DFT results

crystal, space group, functional, remark, result
NbPd4Zn5, "P4/mmm, no. 123", r2SCAN, -, ε′(633 nm) -8.1; ε″(633 nm) 16
Ti2PS2, R-3m, r2SCAN+rVV10, "metallic, and in good metals electrons carry most of the heat", bulk-to-shear modulus ratio 1.59; P-wave velocity VP 5.37 km/s; vt 3.14 km/s; vm 3.48 km/s; Debye characteristic temperature 397 K; minimum lattice thermal conductivity 0.95 W/(m K)
Pd2CuAg, P4/mmm, r2SCAN, -, density of electronic states at εF 0.45 per eV per atom
C6H22Cl4N2Sn, "P-1, no. 2", r2SCAN + SOC, -, valence-band spin-splitting energy 0.00 meV; valence-band spin-splitting constant 0.00 eV Å; spin splitting of the conduction band 0.00 meV; spin-splitting strength α in the conduction band 0.00 eV Å
tetragonal scheelite bismuth vanadate, -, r2SCAN, -, bulk-to-shear modulus ratio 2.99; P-wave velocity VP 5.29 km/s; vt 2.54 km/s; vm 2.86 km/s; Debye characteristic temperature 365 K; minimum lattice thermal conductivity 1.1 W/(m K)
Cu2NiSe3, "Cc, no. 9", HSE06, -, calculated energy band gap 0.00 eV
CsBeTiTe3, "P21/m, no. 11", r2SCAN+rVV10, -, enthalpy of formation -0.86 eV atom⁻¹
K3Rh(C2O4)2Cl2·4H2O, "C2/m, no. 12", r2SCAN, -, average Bader volume per K atom 20.0 Å³; average Bader volume per Rh atom 12.7 Å³; average Bader volume per H atom 2.3 Å³; average Bader volume per C atom 5.0 Å³; average Bader volume per O atom 16.9 Å³; average Bader volume per Cl atom 29.0 Å³
SrCoIn5, P4/mmm, r2SCAN, -, modulus of rigidity (G) 32.8 GPa; Young modulus 81.1 GPa; Poisson's ratio ν 0.24; mass per unit volume 7.16 g/cm3; inverse volume compressibility 51.5 GPa; universal anisotropy factor AU 0.06
Au6Sn2Ge, C2/m, r2SCAN, -, enthalpy of formation 0.05 eV atom⁻¹
Ti2Pd2Cu2GaAl, P-4m2, r2SCAN, -, density of electronic states at εF 0.44 per eV per atom
Ra3HgNb2O9, "P-3m1, no. 164", HSE06, -, calculated energy band gap 4.27 eV